Simulation summary

HfTiSi2C4 (P3m1) was studied in GGA-PBE, where its hole effective mass m_h* harmonically averaged over directions equals 1.820 m0. ordered CuBr0.25Cl0.75 (P-43m) was studied in r²SCAN, where its bulk elastic modulus equals 55 GPa.